Calculated properties

At the PBEsol+DMFT level, FePt₃Pd₃ (Cm) (on the lattice of FeCo3Pd3) shows a largest lasting moment of a d shell in the paramagnet of 2.518 μB and a largest instantaneous moment of a d shell of 2.768 μB.

According to hybrid DFT (HSE06), Si₅Ge₄Sn (Imm2) has a calculated smallest direct gap of 0.611 eV.

At the rVV10 level, C₄O₆ (P2₁/c) shows a density of 2.147 g/cm³, a mean distance to the nearest neighbour of 1.290 Å, a lattice constant a of 4.727 Å, a lattice constant b of 5.834 Å, a lattice constant c of 9.074 Å and a β of the conventional cell of 117.1 °.

At the DFT-LDA level, Ti2N2Te (P-3m1) shows a density of states within about 0.2 eV of the Fermi level of 0.333 states/eV per atom.

At the PBEsol+DMFT level, Lu3CuO6 (P-1) (-1.5% uniaxial strain along [010]) shows a calculated band gap of 0.95 eV.

At the PET-OMat-S+D3(BJ) (machine-learned potential) level, TaNb₃As₂P₂ (Cm) shows a volume of 16.4 Å³ per atom.

At the vdW-DF2 level, Na₂MgCl₂Br₂ (Cmmm) shows a bulk modulus of 20 GPa.

At the hybrid DFT (HSE06) level, Ag2ZnGeS2Se2 (Fmm2) (on the lattice of Ag2CdGeS2Se2) shows a calculated smallest direct gap of 0.949 eV.

According to DFT (r2SCAN), UCo₄Sn (F4̄3m) has a lattice constant a of 6.888 Å, a density of 12.04 g/cm³, a mean distance to the nearest neighbour of 2.550 Å, a shortest distance from Co to its first shell of neighbours of 2.397 Å and a longest distance from Co to its first shell of neighbours of 2.474 Å.

According to PET-OMAD-S (machine-learned potential), TaNb₂WC₄ (R3m) (on the lattice of ZrNb2WC4) has an elastic constant C44 of 158.5 GPa, a Poisson's ratio (Hill average) of 0.286, a longitudinal speed of sound in a polycrystal of 6.333 km/s, a transverse speed of sound in a polycrystal of 3.467 km/s and an elastic Debye temperature of 514.9 K.

According to DFT (PBEsol), Hf2PdNiSi4 (Pm) has a formation energy of -0.50 eV per atom.

According to DFT (r2SCAN), Sc₂AsTe (R3̄m) (+2% uniaxial strain along [11-20]) has a volume of 23.2 Å³ per atom.

According to DFT (PBEsol), Rb₂K₂Ag₂AsP (P1) (P1 order with 67% unlike pairs) (remark: doubtful) has a hole mass (harmonic mean over directions) of 2.644 m_e.

According to rSCAN, LiLuTe2 (R-3m) has an electron effective mass of 0.38 electron masses.

According to DFT-LDA, iron carbide (R3̄c) (spins parallel) has a density of states within about 0.2 eV of the Fermi level of 0.857 states/eV per atom, a spin polarisation near the Fermi level of -39.29 % and a largest spin moment on one atom of 1.687 μB.

At the hybrid DFT (HSE06) level, PbBi₂Te₂Se₂ (P2/m) (+3% uniaxial strain along [100], other dimensions held) shows a calculated smallest direct gap of 0.904 eV.